{"compound": "InNbO4", "space_group": "P2/c", "method": "optB86b-vdW", "E_f [eV atom⁻¹]": -2.41}
{"compound": "ammonium chloride phase III", "method": "r2SCAN0", "C33 [GPa]": 47.7, "C44 [GPa]": 12.9, "C66 [GPa]": 12.9}